r²SCAN on HSE06 geometries run on alpha-Al2O3 [R-3c], C on Al's site next to Ca on Al's site, charge -1, spin 1/2, about C1 symmetry, nucleus: Al with 6 O at 1.83 to 1.97 Å, 2.7 Å from the atom with the most spin (remark: the sign means little, as η is near 1) finished: ²⁷Al quadrupolar coupling constant = -1.18 MHz
HSE06 run on 2H-aluminum nitride, Fe at the Al position (Fe_{Al}), charge -1, spin 2, about Cs symmetry, nucleus: Al with 4 N at 1.86 to 1.90 Å, 3.05 Å from the atom with the most spin finished: ²⁷Al quadrupolar coupling constant = -2.29 MHz, electric field gradient asymmetry parameter = 0.28, spin-up minus spin-down electron count in the atom's Voronoi cell = 0.006 electrons, net s-electron spin within the atom's projector augmented-wave sphere = 0.001 electrons, PAW-sphere p spin population of the atom = 0.002 electrons, d-projected spin magnetization within the atom's PAW sphere = 0.002 electrons